{"compound": "MnPdCuGa", "space_group": "F-43m", "method": "r2SCAN meta-GGA", "states at the Fermi level [per eV per atom]": 0.36}
{"compound": "ScMgPtAg", "space_group": "F-43m", "method": "r2SCAN meta-GGA", "states at Fermi level with spin-orbit coupling [per eV per atom]": 0.53}
{"compound": "CsK₂MnCl₅", "space_group": "I4/mcm", "method": "HSE06 hybrid DFT", "computed band gap [eV]": 5.6}
{"compound": "Y₆Rh₂AuTe₃", "space_group": "C2/m", "method": "r²SCAN+rVV10", "interband ε2 (0.5 eV)": 37, "interband ε2 (0.75 eV)": 23, "interband ε2 (1 eV)": 15, "interband ε2 (1.25 eV)": 15, "interband ε2 (1.5 eV)": 12, "interband ε2 (2 eV)": 5.2}
{"compound": "Cs₂SrH₂F₂", "space_group": "I4/mmm", "method": "r²SCAN+rVV10", "energy above hull [meV/atom]": 66, "cohesive energy [eV/atom]": 3.36, "density [g/cm³]": 3.94}
{"compound": "La₂CuS₄", "space_group": "P2₁/c", "method": "r2SCAN meta-GGA", "electrons per atom (filled shells, La 5d)": 1.8, "electrons per atom (filled shells, La 4f)": 0.2, "band centre from the valence band top (filled shells, La 4f) [eV]": -1.73, "electrons per atom (filled shells, Cu 3d)": 9.7, "band centre from the valence band top (filled shells, Cu 3d) [eV]": -1.77, "electrons per atom (filled shells, S 3p)": 4.7}
{"compound": "Li₂V(CO₃)₂", "space_group": "P2₁/c", "method": "r²SCAN+U", "nearest neighbours (C–O) [Å]": 1.27, "nearest neighbours (Li–O) [Å]": 1.88, "nearest neighbours (V–O) [Å]": 2.12}
{"compound": "Zr₂PtGe", "space_group": "P2₁/m", "method": "r2SCAN meta-GGA", "mean Bader basin volume (Zr) [Å³]": 14.5, "mean Bader basin volume (Pt) [Å³]": 26.3, "mean Bader basin volume (Ge) [Å³]": 22.3}
{"compound": "Ti₄Co₂Ge₅", "space_group": "Ibam", "method": "r2SCAN meta-GGA", "nearest neighbours (Co–Ge) [Å]": 2.41, "nearest neighbours (Ti–Ge) [Å]": 2.51, "nearest neighbours (Ge–Ge) [Å]": 2.55}
{"compound": "Sr₃Sc₂MoO₉", "space_group": "C2/m", "method": "HSE06 hybrid DFT", "computed band gap [eV]": 3.1}
{"compound": "ordered W₀.₂₅Mo₀.₇₅", "space_group": "Cmmm", "method": "r2SCAN meta-GGA", "shear modulus [GPa]": 136, "Young's modulus [GPa]": 352, "Poisson ratio": 0.29, "density [g/cm³]": 12.5, "hydrostatic bulk modulus [GPa]": 284, "universal anisotropy index": 0.16}
{"compound": "MoNi3Pt12", "space_group": "P4/mmm", "method": "r2SCAN meta-GGA", "states at the Fermi level [per eV per atom]": 1.04}
{"compound": "Ba₂Pt₆ZnGe", "space_group": "C2/m", "method": "r2SCAN meta-GGA", "plasma frequency [eV]": 2.61, "rms Fermi velocity [×10⁵ m/s]": 5.13, "resistivity times mean free path [×10⁻¹⁶ Ω m²]": 39.0, "lowest plasma frequency [eV]": 1.91, "highest plasma frequency [eV]": 3.25, "resistivity times mean free path along best axis [×10⁻¹⁶ Ω m²]": 27.9}
{"compound": "La₆RhO₁₂", "space_group": "R-3", "method": "r2SCAN meta-GGA", "bulk modulus [GPa]": 127}
{"compound": "Ra₂MgPoO₆", "space_group": "Fm-3m", "method": "r2SCAN meta-GGA", "energy above hull [meV/atom]": 0.0, "cohesive energy [eV/atom]": 4.59, "density [g/cm³]": 8.69, "formation energy with spin-orbit coupling [eV/atom]": -2.128}
{"compound": "BiHfSnO₆", "space_group": "P4₂nm", "method": "r2SCAN meta-GGA", "unscreened plasma energy of free electrons [eV]": 2.35, "least unscreened plasma energy over polarisations [eV]": 0.50, "lowest plasmon [eV]": 1.25, "width of clear window above plasmon [eV]": 0.54, "sunlight absorbed by an opaque piece [%]": 74, "daylight through a 10 nm film [%]": 73}